Simulation summary

Formula	System	Method	Density of states within about 0.2 eV of the Fermi energy [states/eV per atom]
TiTaWAl	slab cut parallel to the (110) plane, about 12 Å thick, with Cu for the outermost Al	DFT-HSE06	0.516